binary-encounter-Bethe (BEB) theory on G0W0 levels//ωB97X-D3(BJ) run on gaseous HfCl3(OMe), name: trichloro(methoxo)hafnium (remark: not checked against measurements) finished: total electron-impact ionization cross section at 12 eV = 0.0857 Å², total electron-impact ionization cross section at 15 eV = 2.37 Å², total electron-impact ionization cross section at 20 eV = 6.81 Å², total electron-impact ionization cross section at 30 eV = 12.8 Å², total electron-impact ionization cross section at 50 eV = 17.6 Å², total electron-impact ionization cross section at 70 eV = 18.6 Å²
r²SCAN on HSE06 geometries run on wurtzite aluminum nitride, Na replacing Al, charge +1, spin 3/2, about C3v symmetry, nucleus: N with 3 Al at 1.86 Å and 1 Na at 2.22 Å, 3.49 Å from the atom with the most spin (remark: in a test radical the isotropic part was over 25% off the all-electron value) finished: isotropic ¹⁴N hyperfine coupling a = 6.71 MHz, axial ¹⁴N hyperfine coupling b (A∥ = a + 2b) = 5.19 MHz
LAK on r²SCAN geometries run on amorphous oxide with a metal composition of In:Ga:Zn = 2:1:2, In atom (bonded to 5 O at 2.05 to 2.29 Å), sample 5, generated by quenching, no defect introduced (remark: such values missed their lab check, which had only other elements; a learned potential made the glass) finished: quadrupole coupling C_Q of ¹¹⁵In = 222 MHz
r²SCAN run on near-interface N_O in an a-Al2O3/a-InGaZnO4 stack, d_int = 6.5 Å (in a-InGaZnO4, from interface #1) (remark: one site in one model; one charge is only metastable; the glass itself may hold the carrier; includes a wider rearrangement of the stack; the same calculation in HSE06 missed its lab check) finished: transition level above valence band of amorphous InGaZnO4 (+4/+3) = -0.45 eV
harmonic transition-state theory on rev-vdW-DF2 run on Ir(CH2CHCH2)3* → Ir(CH2CHCH2)2(CH2CHCH)* + H* on Ir(211) already carrying 7.7 × 10¹⁴ NH/cm², lateral cell area: 1.82 nm² (remark: this method missed its lab check on clean surfaces' barriers; the layer rearranges into a higher form than its reference, and a lower one may exist; may be too fast, as any rise to the separated fragments isn't counted) finished: log10 of the forward rate constant in s⁻¹ (200 °C) = 11.5, log10 of the forward rate constant in s⁻¹ (300 °C) = 11.7, log10 of the forward rate constant in s⁻¹ (400 °C) = 11.8, log10 of the reaction probability per collision from the gas (300 °C, if the layer doesn't block it) = 0.0
RPBE run on nitrogen atom in an interstitial hole at the Σ5 (310)[001] symmetric tilt coincidence-site-lattice boundary in CsCl-structure IrAl, solute concentration at the boundary of 1 atom/0.85 nm² (remark: not checked against measurements) finished: segregation energy from an interstitial site in bulk IrAl (negative if bound) (most stable site) = -2.30 eV
rev-vdW-DF2 run on CH2NCHCH* on Al-terminated Ni2Al3(10-11) finished: net Bader charge on the adsorbate = -2.26 e, work function change on adsorption (one adsorbate per 1.21 nm²) = -0.01 eV, highest harmonic wavenumber of the adsorbate = 2970 cm-1
PBE0-D3(BJ)/SMD//B3LYP-D4 with no outer waters and a literature proton hydration energy run on acid dissociation [Fe(C4H5O6)(H2O)4]⁺(aq) ⇌ [Fe(C4H4O6)(H2O)3](aq) + H2O + H⁺(aq), ligand, in any protonation state: L-tartrate (remark: the same calculation in ωB97M-V/SMD missed its lab check; the method's mean absolute error on like measurements is 4.1 log units) finished: pKa at 25 °C = 1.5
binary-encounter-Bethe (BEB) theory on G0W0 levels//ωB97X-D3(BJ) run on gaseous AlMeBr2, name: dibromo(methyl)aluminium (remark: not checked against measurements) finished: electron-impact ionization rate coefficient (Maxwellian electrons, kT = 2 eV) = 3.8e-16 m³/s, electron-impact ionization rate coefficient (Maxwellian electrons, kT = 3 eV) = 3.4e-15 m³/s, electron-impact ionization rate coefficient (Maxwellian electrons, kT = 5 eV) = 2.3e-14 m³/s, electron-impact ionization rate coefficient (Maxwellian electrons, kT = 10 eV) = 1.1e-13 m³/s
r²SCAN+rVV10 run on Zr(NEtMe)4 adsorbed on bare In0.5Ga0.5As(110), coverage 0.51 per nm², intact (remark: the alloy is an ordered stand-in) finished: net Bader charge on the adsorbate = 0.12 e, vacuum level shift on adsorption = -1.06 eV
HISS run on an O vacancy in amorphous In-Ga-Sn oxide (In:Ga:Sn = 1:1:1), mean over sites, Fermi level at the conduction band minimum, against ½O2 (remark: a learned potential made the glass; not checked against measurements) finished: formation energy (charge +2) = 3.42 eV
rev-vdW-DF2 run on (101)-oriented alpha-cristobalite SiO2 with 4.9 Q3 Si-OH surface sites per nm², band of the O-H stretch of OH bonded to Hf and Si (one mode per cell) at the reacting site after the step O-H* + Hf(OiPr)4 → O-Hf(OiPr)3* + iPrOH, A_cell = 1.6 nm² (remark: such values missed their lab check in r2SCAN+rVV10; the product may have lower forms) finished: harmonic wavenumber = 3584 cm-1
LDA run on planar-constrained hexagonal h-AlN doped with Hf on 6.25% of cation sites and charge-balanced by 2.08% cation vacancies, Al44Hf3N48 SQS supercell, one configuration, coherent with wurtzite (0001) at 0% biaxial strain (remark: not checked against measurements) finished: lattice constant a = 3.123 Å, lattice constant c = 4.431 Å
RPBE//r²SCAN+rVV10 run on Ge(100)-(2×1):H, one H per surface dimer atom, reaction Ge-H* + TiCl4 → Ge-Cl* + TiHCl3 (ligand's swap with surface hydrogen), lateral cell area of 1.28 nm² (remark: not checked against measurements) finished: activation barrier (from the adsorbed state) = 0.96 eV, transition-state energy (relative to the separated reactants) = 1.47 eV, reverse barrier (from the adsorbed products) = 0.14 eV, overall barrier (largest rise from any state to a later one, desorption included) = 1.47 eV
HSE06 ΔSCF on r²SCAN geometries run on amorphous In-Ga-Zn oxide (In:Ga:Zn = 5:1:6), Zn atom (neighbours O at 1.92, 1.94, 2.00 and 2.03 Å; nearest metal Zn at 3.05 Å), defect-free, quenched sample 5 (remark: not checked against measurements; a learned potential made the glass) finished: core-level Zn 2p binding-energy shift (relative to its element's mean in the defect-free film) = -0.37 eV
PBEsol on HSE06 geometries run on monoclinic zirconium oxide [P2_1/c], Si replacing Zr complexed with Ti replacing Zr, charge -1, spin 1/2, about C1 symmetry, nucleus: Zr with 7 O at 2.07 to 2.25 Å, 3.37 Å from the atom with the most spin (remark: hardly checked against measurements for such a metal; the isotropic part is numerically unsure by about 3 MHz; the isotropic part lacks core polarization) finished: isotropic ⁹¹Zr hyperfine coupling a = -4.38 MHz
HSE run on anatase TiO2 [I41/amd], Al on Ti's site, net spin 1 μB at charge 0 and 0 μB at charge -1 (remark: the same atoms are lower as another defect; the host itself traps this carrier about as well) finished: transition level above valence band (0/-1) = 0.77 eV, transition level below conduction band (0/-1) = 2.90 eV
LAK on r²SCAN geometries run on amorphous oxide of Ga and Zn in the atomic ratio 1:1, O atom (bonded to 3 Ga; 3.49 Å from the defect) at an O vacancy holding one H (charge -1; as H on metal; the missing O was bonded to 2 Ga and 1 Zn; nearest metals Ga at 1.2 Å, Ga at 1.8 Å, Zn at 2.1 Å, Ga at 3.4 Å and Ga at 3.7 Å) (remark: such values missed their lab check; a learned potential made the glass; metals trap two of the electrons) finished: quadrupole coupling C_Q of ¹⁷O = 4.02 MHz
r²SCAN+rVV10 run on β-Si3N4(0001) with 6.0 NH2 and 6.0 NH per nm², band of the N-H stretch of hydrogen-bonded NH2 bonded to Hf and Si (one mode per cell) at the reacting site before the step N-HfCl3* + N2H4 → N-HfCl2(NHNH2)* + HCl (earlier: HfCl4 binds at N-H and loses Cl as HCl), 1.5 nm² cell (remark: not checked against measurements) finished: infrared intensity (per cell, field normal to the surface) = 30 km/mol
LAK on r²SCAN geometries run on amorphous In-Ga-Zn oxide (In:Ga:Zn = 5:1:3), In atom (bonded to 6 O; 3.21 Å from the defect) at an O vacancy holding one H (charge -1; as H on metal; the missing O was bonded to 3 In and 1 Zn; nearest metals In at 1.6 Å, In at 2.0 Å, Zn at 2.1 Å, In at 2.7 Å and In at 3.4 Å) (remark: such values missed their lab check, which had only other elements; a learned potential made the glass; it may ionize in a larger cell; metals trap two of the electrons, and in HSE06 such forms are almost never as stable as charge +1) finished: quadrupole coupling C_Q of ¹¹⁵In = -181 MHz
r²SCAN+rVV10 run on FeCl2(10-14), reaction Fe* + 2 Cl* + CH3CN(g) → Fe vacancy + FeCl2(CH3CN)(g) at a top Fe atom (originally bonded to 5 Cl), A = 1.50 nm² per surface cell (remark: not checked against measurements; includes a rearrangement of the surface; the vacancy's form may be peculiar to r2SCAN+rVV10) finished: overall reaction energy per atom removed = 1.33 eV
ωB97X-D3(BJ) run on reactant complex (RC) for the ligand-exchange reaction Zr(CH3)2Cl2 + Al(CH3)3 → Zr(CH3)3Cl + Al(CH3)2Cl in the gas phase, singlet state finished: Zr-Cl distance (bond that the reaction breaks) = 2.37 Å, Zr-Cl Mayer bond order (bond that the reaction breaks) = 1.11, Al-C distance (bond that the reaction breaks) = 2.09 Å, Al-C Mayer bond order (bond that the reaction breaks) = 0.67, Zr-C distance (bond that the reaction forms) = 2.43 Å, Zr-C Mayer bond order (bond that the reaction forms) = 0.52
r²SCAN run on Al substituting for Ti at the (101) twin boundary in C54 TiSi2, coverage of 1.24 solute atoms per nm², with c the longest axis and a the shortest (remark: not checked against measurements) finished: segregation energy from the same sort of site in bulk TiSi2 (negative if bound) (most stable site) = -0.22 eV
harmonic transition-state theory on RPBE//rev-vdW-DF2 run on reaction Ti(C6H6)2* → Ti(cyclo[CCHCHCHCHCH])(C6H6)* + H* on Si-terminated TiSi(210) (axes b < c < a) (remark: an adsorbate's ring lies on the surface, and has nearly left its metal) finished: log10 of the backward rate constant in s⁻¹ (300 °C, per site at unit coverages) = 8.3
HSE run on bixbyite indium sesquioxide [Ia-3], Ge replacing In complexed with N replacing O, most stable geometry for each charge state (remark: the supercell may bias an open shell's anisotropy; not checked against measurements) finished: slope of the formation energy with tensile biaxial strain in the (001) plane (charge +3, Fermi level at the valence band top, minimum over orientations) = -115 meV/%, slope of the formation energy with tensile biaxial strain in the (001) plane (charge +3, Fermi level at the valence band top, maximum over orientations) = 64 meV/%, slope of the formation energy with tensile strain under uniaxial stress along [110] (charge +3, Fermi level at the valence band top, minimum over orientations) = -83 meV/%, slope of the formation energy with tensile strain under uniaxial stress along [110] (charge +3, Fermi level at the valence band top, maximum over orientations) = 53 meV/%
transition-state theory with Eckart tunneling on ωB97M-V//ωB97X-D3(BJ) run on gas-phase reaction MoBr4 + N2H4 → Mo(NH2NH)Br3 + HBr (remark: this method missed its lab check on rates; overstated, as the saddle lies below the reactants) finished: log10 of the rate constant in cm³ molecule⁻¹ s⁻¹ (100 °C, high-pressure limit) = -11.8, log10 of the rate constant in cm³ molecule⁻¹ s⁻¹ (200 °C, high-pressure limit) = -12.2, log10 of the rate constant in cm³ molecule⁻¹ s⁻¹ (300 °C, high-pressure limit) = -12.5, log10 of the rate constant in cm³ molecule⁻¹ s⁻¹ (400 °C, high-pressure limit) = -12.6
LAK on r²SCAN geometries run on amorphous Ga2O3, Ga atom (bonded to 4 O at 1.84 to 1.89 Å), sample 5, generated by quenching, no defect introduced (remark: such values missed their lab check; a learned potential made the glass) finished: quadrupole coupling C_Q of ⁷¹Ga = -13.6 MHz
PBEsol on r²SCAN+rVV10 geometries run on (001)-oriented polar orthorhombic Hf0.5Zr0.5O2 (space group Pca2_1) between short-circuited (110)-oriented tungsten electrodes, 8 cation planes thick, ordered alloy, bcc W strained to fit the film, abrupt single-domain model, polarization counted from cubic fluorite, polarized from bottom to top, with one added O atom in the bottom electrode, one per 79 Å², neutral cell (remark: not checked against measurements; the added atom left the layer that it was put in) finished: formation energy of the added O (relative to O2 at 0 K, uncorrected) = -0.89 eV
r²SCAN+rVV10 on rescaled rev-vdW-DF2 geometries run on outward H migration at ferromagnetic Co(0001), H overlayer of areal density 10.5 nm⁻² (5 atoms per cell), most weakly held atom rising from its optimal site 2.15 to 4.3 Å beneath the surface to its optimal site no more than 2.15 Å beneath it, remainder left adsorbed (remark: not checked against measurements) finished: overall barrier (without zero-point energy) = 0.75 eV
HSE run on ordered ZnSe0.25S0.75 [P-43m], Nb replacing Zn, ordered compound, μi set to the pure elements (remark: a hybrid suits this metal reservoir poorly; not checked against measurements) finished: formation energy with Fermi level in mid gap = 1.40 eV, most stable charge with Fermi level in mid gap = 1 e, formation energy with Fermi level at valence band top (charge +3) = -0.96 eV, formation energy with Fermi level at valence band top (charge +2) = -0.79 eV, formation energy with Fermi level at valence band top (charge +1) = -0.12 eV, formation energy with Fermi level at valence band top (charge 0) = 2.39 eV
r²SCAN+rVV10 run on Si30B8O72 model of borosilicate glass with four B for every 15 Si, one NH3 molecule, at rest in the deepest energy well of a single cell, centered 2.08 Å from the closest atom of the undisturbed matrix, with a closest contact of 1.64 Å between N and B (remark: the glass is a bond-switching model) finished: Bader charge of the molecule = 0.07 e, longest bond length in the molecule = 1.029 Å, largest displacement of an atom of the glass = 0.38 Å, strain energy of the glass = 1.37 eV
DD-RSH-CAM run on Mg3CdTe4 [P-43m], C on Cd's site, an ordered alloy (remark: spin-orbit coupling matters here, and is left out) finished: transition level above valence band (+2/+1) = 0.89 eV, transition level below conduction band (+2/+1) = 2.46 eV, transition level above valence band (+1/0) = 1.29 eV, transition level below conduction band (+1/0) = 2.07 eV, transition level above valence band (0/-1) = 2.41 eV, transition level below conduction band (0/-1) = 0.94 eV